First-principles data

According to r2SCAN + one-dimensional multiphonon theory with HSE06 coupling, the Li(i)-C(O) complex in alpha-quartz SiO2 (total magnetic moment 1 μB for q = 0 and 0 μB for q = -1) (remark: such values missed their lab check badly, and real capture can be far faster) has a direct MPE electron capture cross section at 300 K (initial charge 0) of 3.9e-22 cm².

At the r²SCAN level, the hydrogen–oxygen-vacancy complex in the vicinity of the Si(001)–Si4O5N2 interface (at a depth of 1.5 Å in amorphous Si4O5N2 from interface 1) (remark: one site in one model; the passivant doesn't stay bonded at the defect; not checked against measurements) shows a passivation energy relative to H2 molecules (negative if exothermic) with the Fermi level at Si midgap of 0.42 eV.

At the ωB97X-D3(BJ) level, the reactant complex of the gas-phase protolysis Ni(Me-amd)2 + N2H4 → Ni(Me-amd)(NH2NH) + HMe-amd (singlet; HMe-amd: N,N'-dimethylacetamidine, Me-amd: N,N'-dimethylacetamidinate) shows a H-N bond distance (bond that forms during the reaction) of 1.79 angstrom and a MBO(H–N) for the bond formed during the reaction of 0.12.

At the rev-vdW-DF2 level, the band of the in-plane vibration of H bonded to three Ir (the highest in wavenumber of 3 such; 2 modes per cell) at the reacting site after the step SiH3* → SiH2* + H* (earlier: SiH4 dissociates at its bond to H) on bare Ir(111) (1.0 nm² cell) (remark: such values missed their lab check in r2SCAN+rVV10; one H had left the Si atom beforehand, which the equation doesn't show; the product may have lower forms) shows a harmonic band position averaged over modes with intensities as weights of 580 cm⁻¹.

At the r²SCAN level, the nearest metal to an H on metal at an O vacancy holding one H (charge +1) in amorphous oxide of In and Ga in the atomic ratio 1:5 (remark: such values missed their lab check; a learned potential made the glass; some sites aren't minima in HSE06; some sites include a lasting rearrangement of the glass) shows an absolute ⁷¹Ga C_Q (mean of 24 sites where that metal is Ga) of 18.9 MHz, a ⁷¹Ga nuclear quadrupole coupling constant C_Q (smallest absolute value, 24 sites with Ga in that position) of 7.3 MHz, a magnitude of the strongest ⁷¹Ga NMR quadrupolar coupling C_Q among 24 such Ga sites of 36.4 MHz, a 1σ spread of the ⁷¹Ga NQCC (C_Q, absolute value) across 24 Ga-occupied sites of 7.3 MHz, a ⁷¹Ga mean absolute C_Q over 16 sites bonded to 3 O and 1 H of 19.8 MHz and a ⁷¹Ga mean absolute C_Q over 8 sites bonded to 4 O and 1 H of 17.2 MHz.

At the binary-encounter-Bethe (BEB) theory on G0W0 levels//ωB97X-D3(BJ) level, gaseous Mo(NtBu)2F2 (name: bis(tert-butylimido)difluoromolybdenum) (remark: not checked against measurements) shows a total electron ionization cross section at 10 eV of 0.117 Å², a total electron ionization cross section at 12 eV of 0.811 Å², a total electron ionization cross section at 15 eV of 3.38 Å², a total electron ionization cross section at 20 eV of 10.6 Å², a total electron ionization cross section at 30 eV of 21.5 Å² and a total electron ionization cross section at 50 eV of 30.9 Å².

According to r²SCAN, a silicon dangling bond back-bonded to three silicon atoms near the interface of HfSiO4 with Si(001) (0.6 Å into the Si from interface 1, the upper (001) face of Si against HfSiO4, total charge +1, reaction: Si-H + H on an anion → bare Si + H2) (remark: one path at one site in one model; the H2 is bound to the site; the same calculation in HSE06 missed its lab check) has a reverse barrier of 0.08 eV.

At the rev-vdW-DF2 level, the reaction Ru(CH2CHCHCH2)(PhEt)* → Ru(CH2CHCHCH2)* + PhEt* on Ru(0001) precovered with 1.3 PhEt per nm² (1.59 nm² cell, PhEt: ethylbenzene) (remark: an earlier saddle may be higher) shows a zero-point energy correction to the forward activation energy of -0.01 eV.

According to r2SCAN ΔSCF on r2SCAN+rVV10 geometries, a C atom (bonded to H and 2 C, and to Si of the surface) of intact adsorbed hexafluoroacetylacetone (enol) on bare (0001) face of beta-Si3N4 (areal coverage of 0.67 per square nanometer) (remark: not checked against measurements; the surface is metastable, as it has a lower form; at best metastable, as a reacted form is lower) has a C 1s binding energy shift vs. C bound to H and 2 C in gaseous hexafluoroacetylacetone of -1.01 eV, an initial-state part of the C 1s shift (relative to C bonded to H and 2 C in gaseous Hhfac) of 0.54 eV and a final-state (screening) part of the C 1s shift (relative to C bonded to H and 2 C in gaseous Hhfac) of -1.55 eV.

At the r2SCAN ΔSCF on r2SCAN+rVV10 geometries level, a C atom (bonded to 3 H and Si; one of 3 alike) of intact adsorbed SiMe3Cl on pristine tantalum (110) substrate (areal coverage of 0.81 per square nanometer) (remark: not checked against measurements; at best metastable, as a reacted form is lower) shows an initial-state part of the C 1s shift (relative to C bonded to 3 H and Si in gaseous SiMe3Cl, after adding the adsorbate-free surface's work function) of 1.74 eV.

According to HSE, the N(i)-Si(Hf) complex in m-HfO2 (charge +2, spin 1/2, about C1 symmetry, nucleus: O with 1 N at 1.32 Å and 3 Hf at 2.26 to 2.74 Å, 1.32 Å from the atom with the most spin) has a ¹⁷O A_iso of -15.6 MHz, an anisotropic ¹⁷O hyperfine coupling constant b (A∥ = a + 2b) of -23.6 MHz, an electric quadrupole interaction constant eQV_zz/h of O-17 of -13.3 MHz, a quadrupolar asymmetry parameter ηQ of 0.30, an integrated spin magnetization in the atom's Voronoi volume of 0.125 electrons and a l = 0 projected spin population in the atom's PAW sphere of 0.002 electrons.

According to harmonic transition-state theory on rev-vdW-DF2, SiCl3OH* → SiCl3* + OH* on the Mo/Si-terminated tetragonal MoSi2(110) surface (remark: this method missed its lab check on barriers) has a log10 of the forward rate coefficient in s⁻¹ at 200 °C of 2.1, a log10 of the forward rate coefficient in s⁻¹ at 300 °C of 3.9, a log10 of the forward rate coefficient in s⁻¹ at 400 °C of 5.2, a lg(k_rev/s⁻¹) at 300 °C, site-normalised, unit coverages of 6.0 and a log10 of the reactive uptake coefficient per gas-surface collision at T = 300 °C of 0.0.

According to r2SCAN+rVV10, the etch step (*Ge)2SiCl2 + H(g) → (*Ge)SiHCl2 + *Ge• (H• breaking the Si-Ge back bond, from the Si side; once the site has reacted with 1 Cl2) on chlorine-passivated Si0.5Ge0.5(100)-2×1 surface with a single Cl bonded to every dimer atom (initial bond lengths of one Si at the site: Si–Cl 2.03, 2.09 Å and Si–Ge 2.37, 2.43 Å, 2.43 Å bond cleaved, 1.22 nm² cell) (remark: includes the strain of a crowded layer; one random arrangement of the alloy; the saddle may be that of another motion) has a Si-H distance at the transition state (a bond that the reaction forms) of 2.79 Å and a scissile Si–Ge bond length in the transition structure of 2.43 angstrom.

At the HISS level, near-interface V_N, SiO2 on the polar faces of GaN (0.7 Å into the GaN from interface 2, the N face, (000-1), of GaN against SiO2, at a site bonded to 3 Ga + 1 Si, Fermi level at the VBM of GaN, against N2 molecules) (remark: one site in one model; the defect moves or rebonds away from this site; includes a wider rearrangement of the stack; not checked against measurements) shows a defect formation energy in charge state +3 of -3.14 eV.

According to r2SCAN+rVV10//rev-vdW-DF2, the elementary step CCHCHC(O)CCHCHC* + * → CCHCHCCO* + CHCHC* on Pt(111) (remark: not checked against measurements) has an energy change of the surface reaction, each species adsorbed on its own of -0.32 eV.

At the LAK on r2SCAN geometries level, an O atom (bonded to 3 Ga; 3.89 Å from the defect) at an O vacancy (charge +2; the missing O was bonded to 4 Ga; nearest metals Ga at 2.1 Å, Ga at 2.2 Å, Ga at 2.3 Å, Ga at 2.5 Å and Ga at 3.4 Å) in amorphous Ga2O3 (remark: such values missed their lab check; a learned potential made the glass) shows a nuclear quadrupole coupling constant C_Q of ¹⁷O of 4.18 MHz.